DFT results

RPBE//rev-vdW-DF2 gives formation of cyclo[CH₂CH₂CH₂CHCH]* and H* from cyclo[CH₂CH₂CH₂CH₂CH]* on the HfN(100) facet with Hf/N termination (remark: not checked against measurements) a reaction energy at infinite separation of the adsorbed species of 0.28 eV. optB88-vdW//rev-vdW-DF2 gives CH₃CCH₃* dissociating to CH₃CCH₂* + H* on Al/Cu-terminated θ-CuAl₂(101) (remark: not checked against measurements) a reaction energy at infinite separation of the adsorbed species of -0.10 eV. r2SCAN+rVV10//rev-vdW-DF2 gives the reaction ZrBr* + H* → Zr* + HBr* on Al-terminated D023-ZrAl3(110) (remark: this method puts whole depositions too far uphill) a reaction energy at infinite separation of the adsorbed species of 2.80 eV. RPBE//r2SCAN+rVV10 gives the etch step (*GeF)(*Si)2SiF + F2(g) → (*GeF)(*Si)SiF2 + *SiF (F2 breaking the Si-Si back bond) on Si0.5Ge0.5(100)-(2×1), with one F on each dimer atom (at the Si that starts bonded to F at 1.59, Si at 2.35, Si at 2.35 and Ge at 2.47 Å, whose 2.35 Å bond breaks, 1.22 nm² cell) (remark: not checked against measurements; one random arrangement of the alloy) a reaction energy ΔEr (product relative to isolated reactants) of -6.30 eV. rev-vdW-DF2 predicts that decomposition of surface-bound CH into carbon and H adatoms on Rh(100) (remark: not checked against measurements) has a reaction energy at infinite separation of the adsorbed species of -0.20 eV. r2SCAN+rVV10//rev-vdW-DF2 gives the dissociation of adsorbed SiH₄ into adsorbed SiH₃ and H on I-precovered Mo(321) (6.3 I atoms per nm²) (1.11 nm² cell) (remark: not checked against measurements; an adsorbed state may be short-lived; it may split as it lands) a reaction energy at infinite separation of the adsorbed species of -1.31 eV. rev-vdW-DF2 gives CH₃OH(ads) → CH₂OH(ads) + H(ads) on Ru(101̄5) at a CO precoverage of 8.9 nm⁻² (1.35 nm² cell) (remark: not checked against measurements; the search may have missed a lower arrangement of the layer) a reaction energy at infinite separation of the adsorbed species of 0.17 eV. r2SCAN+rVV10//rev-vdW-DF2 gives the elementary step HCHO* + * → HCO* + H* on NiAl(100) with Al termination (remark: not checked against measurements) a reaction energy at infinite separation of the adsorbed species of -0.28 eV. r2SCAN+rVV10 predicts that the etch step Cl2(g) → 2 Cl (each on 4 Ni) (Cl2 breaking its Cl-Cl bond) on clean (100) surface of nickel (0.96 nm² cell) (remark: not checked against measurements) has a ΔE from the separated reactants to the product of -5.91 eV. optB88-vdW//rev-vdW-DF2 predicts that the elementary step CH₂NH* + * → CHNH* + H* on Ni₂Al₃(101̄1) with Al termination (remark: not checked against measurements) has a reaction energy at infinite separation of the adsorbed species of -0.14 eV. r2SCAN+rVV10//rev-vdW-DF2 predicts that the reaction SiI3CH3* → CH3* + SiI3* on Mo/Si-terminated tetragonal MoSi2(110) (remark: not checked against measurements) has a reaction energy at infinite separation of the adsorbed species of 0.38 eV. PBE0-D3(BJ) on r2SCAN+rVV10 geometries predicts that the reaction In-O + H2S → In-SH + H-O of one molecule with one In-O bond in In₂O₃ with an amorphous structure (mean over 3 typical bonds) (remark: the same calculation in r2SCAN+rVV10 missed its lab check on reaction energies; a learned potential made the glass; the search is unsure in glasses with a metal; many such bonds gave no path; at some sites the attacked bond doesn't fully break; at some sites it includes a lasting rearrangement of the glass) has a ΔrE relative to the infinitely separated molecule and glass, negative if exoergic of 1.91 eV. rev-vdW-DF2 gives AlCl₃I* dissociating to AlCl₃* + I* on Al/Cu-terminated η2-CuAl(001) (b < c < a) (remark: this method puts whole depositions too far uphill) a reaction energy at infinite separation of the adsorbed species of -0.35 eV. optB88-vdW//rev-vdW-DF2 gives the elementary step *ScBr₂ → *ScBr + *Br over Sc/Si-terminated ScSi(010) (lattice parameters ordered c < a < b) (remark: this method puts whole depositions too far uphill) a reaction energy at infinite separation of the adsorbed species of 0.72 eV. HSE06-D3(BJ)//r2SCAN+rVV10 predicts that the etch step (*N)(*O)2Si(NH2) + HCl(g) → (*N)(*O)2SiCl + NH3(g) (HCl replacing NH2) on amorphous Si₂N₂O terminated with 1.7 NH₂, 3.4 OH and 3.4 NH groups per nm² (at the Si that starts bonded to O at 1.63, O at 1.64, N at 1.71 and N at 1.72 Å, whose 1.71 Å bond breaks, 1.18 nm² cell) (remark: not checked against measurements; its edge-sharing tetrahedra may be unusually reactive; one patch of a glass that a learned potential made; one site of one small amorphous model; the surface is metastable, as it has a lower form) has an energy of the separated products relative to the separated reactants of -0.44 eV, a final-state energy relative to the separated reactants (products still adsorbed) of -0.99 eV and a desorption energy E_des of the volatile product of 0.55 eV. r2SCAN on r2SCAN+rVV10 geometries gives the reaction Si-Si + H2 → Si-H + H-Si of one molecule with one Si-Si bond in amorphous SiOₓ with x = 1.75 (modelled as Si40O70) (at one 2.33 Å bond picked for a low transition state and as typical, with the attacked Si bonded to 3 O and 1 Si, and the leaving Si to 2 O and 2 Si at angles of 103°, 113° and 114° to the bond) (remark: the same calculation in r2SCAN+rVV10 missed its lab check on reaction energies; the glass is a bond-switching model) a ΔrE relative to the infinitely separated molecule and glass, negative if exoergic of 0.55 eV. r2SCAN+rVV10//rev-vdW-DF2 predicts that the reaction CH3CCHC(CH3)O* → CH3C(O)CHCCH2* + H* on Al/Ru-terminated RuAl(110) (remark: not checked against measurements; the slab's lower magnetic state isn't used) has a reaction energy at infinite separation of the adsorbed species of -0.37 eV. HSE06-D3(BJ)//r2SCAN+rVV10 gives the reaction O-H* + O-WCl5* → (O)2WCl4* + HCl (later ligand exchange; following O-H* + WCl6 → O-WCl5* + HCl; the grafted W is bonded to one O of the surface) on non-crystalline SiO₂ with 4.1 surface OH per nm² (1.45 nm² cell) (remark: not checked against measurements; may be largely strain; one patch of a glass that a learned potential made) an energy change of reaction, final state = separated products of 0.83 eV, a surface reaction energy excluding product desorption of 0.53 eV and an energy of desorption of the gaseous product of 0.29 eV. r2SCAN+rVV10 predicts that the reaction Te (adatom) + Sb (top layer) → Te (top layer) + Sb (adatom) (an adatom's exchange into the top layer) on clean GaSb(110) surface (1.58 nm² cell) (remark: not checked against measurements) has an energy of reaction of -0.27 eV. rev-vdW-DF2//r2SCAN+rVV10 predicts that the etch step (*F)(*PF)GaF2 → the surface without it + GaF3(g) (GaF3 leaving; once the site has reacted with 3 F2) on bare GaP(110) (1.25 nm² cell) (remark: not checked against measurements) has a reaction energy with the separated products as the final state of 1.56 eV and a ΔE_des of the gaseous product of 1.62 eV. HSE06-D3(BJ)//r2SCAN+rVV10 predicts that the etch step COF2(g) → COF (on 1 Al and 1 N) + F (on 1 Al), with the surface's Al-N formed, and Al-N parted (COF2 breaking its C-F bond) on clean AlN(101̄0) surface (0.93 nm² cell) (remark: not checked against measurements; crowded by its periodic images) has a reaction energy ΔEr (product relative to isolated reactants) of -5.04 eV. rev-vdW-DF2//r2SCAN+rVV10 predicts that the etch step (*N)2SiCl2 + HCl(g) → (*N)SiCl3 + *NH (HCl breaking the Si-N back bond; once the site has reacted with 1 HCl; the site also has a dative bond to *NH2) on Cl/NH-terminated β-Si₃N₄(0001) (6.0 Cl/nm², 6.0 NH/nm²) (1.50 nm² cell) (remark: not checked against measurements; includes the relief of any strain from the step before; other bonds change too) has a reaction energy ΔEr (product relative to isolated reactants) of -1.28 eV. rev-vdW-DF2 on r2SCAN+rVV10 geometries gives the reaction Hf-O + H2S → Hf-SH + H-O of one molecule with one Hf-O bond in HfSiO₄ with an amorphous structure (at one 1.97 Å bond picked for a low product, with the attacked Hf bonded to 6 O, and the leaving O to 2 Hf at an angle of 107° to the bond) (remark: the same calculation in r2SCAN+rVV10 missed its lab check on reaction energies; a learned potential made the glass; other bonds change too; the search is unsure in glasses with a metal; the attacked bond doesn't fully break) a ΔrE relative to the infinitely separated molecule and glass, negative if exoergic of -0.87 eV. r2SCAN+rVV10 predicts that the etch step *YF + HCl(g) → *YF-Cl + H (on 1 O), where Cl is shared with Y and Y (HCl splitting its H-Cl bond) on fluorinated bixbyite Y2O3(111), with 3.1 bridging F per nm² (at a site with one Y that starts bonded to O at 2.21, O at 2.27, O at 2.30, O at 2.32, O at 2.34 and F at 2.40 Å, 1.94 nm² cell) (remark: not checked against measurements) has a reaction energy ΔEr (product relative to isolated reactants) of -1.99 eV. r2SCAN+rVV10 predicts that the reaction SiCl3* → SiCl2* + Cl* (further dissociation; following Si2Cl6 → SiCl3* + SiCl3*; the grafted Si is bonded to one O of the surface; SiCl3 = trichlorosilyl) on bare (101) surface of anatase TiO₂ (1.16 nm² cell) (remark: not checked against measurements; other bonds change too; the initial surface has a lower form) has an energy of reaction of -2.10 eV. optB88-vdW//rev-vdW-DF2 predicts that CH₃OH* → CH₃* + OH* over Ir(211) precovered with acetylacetonate at 1.6 nm⁻² (1.82 nm² cell, acac: acetylacetonate) (remark: not checked against measurements; the layer has a lower arrangement that the search missed; the search may have missed a lower arrangement of the layer) has a reaction energy at infinite separation of the adsorbed species of -0.79 eV. r2SCAN+rVV10//rev-vdW-DF2 predicts that the reaction CH3CHCH3* → CH3CHCH2* + H* on Si/Ti-terminated Ti5Si3(0001) (remark: not checked against measurements; run without spin, with rev-vdW-DF2's change with spin added; the program warned about an electronic state) has a reaction energy at infinite separation of the adsorbed species of -0.83 eV. RPBE//rev-vdW-DF2 predicts that the reaction TaCl* → Ta* + Cl* on Si-terminated TaSi₂(101̄2) precovered with 5.2 Cl per nm² (1.53 nm² cell) (remark: this method puts whole depositions too far uphill; the layer rearranges into a higher form than its reference, and a lower one may exist; the surface itself rearranges) has a reaction energy at infinite separation of the adsorbed species of 1.79 eV. r2SCAN+rVV10 gives the reaction Si-N + HCl → Si-Cl + H-N of one molecule with one Si-N bond in amorphous Hf2Si2O5N2 (mean over 3 typical bonds) (remark: this method missed its lab check on reaction energies; a learned potential made the glass; the search is unsure in glasses with a metal; many such bonds gave no path; at some sites the attacked bond doesn't fully break) a ΔrE relative to the infinitely separated molecule and glass, negative if exoergic of 0.75 eV. r2SCAN+rVV10 predicts that the reaction Sn-O + CH3OH → Sn-OCH3 + H-O of one molecule with one Sn-O bond in SnO₂ with an amorphous structure (lowest found in a search over such bonds) (remark: this method missed its lab check on reaction energies; a learned potential made the glass; the search is unsure in glasses with a metal) has a ΔrE relative to the infinitely separated molecule and glass, negative if exoergic of 0.19 eV. optB88-vdW//rev-vdW-DF2 gives the dissociation of adsorbed AlH(CH₃)₂ into adsorbed AlH(CH₃) and CH₃ on the Al/Sc-terminated Al₃Sc(111) surface bearing 8.6 Br atoms per nm² (1.16 nm² cell) (remark: this method puts whole depositions too far uphill; an adsorbed state may be short-lived) a reaction energy at infinite separation of the adsorbed species of 0.79 eV. HSE06-D3(BJ)//r2SCAN+rVV10 gives the reaction CH3* + H* → CH4(g) (recombinative desorption) at the two atoms of one dimer (Ge-CH3 and Sn-H) on otherwise Cl-passivated Ge(001)-2×1 surface (2.56 nm² cell) (remark: not checked against measurements; the surface rearranged as it relaxed) an energy change of reaction, final state = separated products of 0.70 eV, a surface reaction energy excluding product desorption of 0.40 eV and an energy of desorption of the gaseous product of 0.31 eV.